Rh5Si3 (Pbam): calculated and measured properties

Density. Calculations give 9.56 g/cm³ with GGA-PBEsol and 9.41 g/cm³ with r²SCAN. Experiment gives 9.562 g/cm³ (X-ray) and 9.47 g/cm³ (Rh5Ge3 type).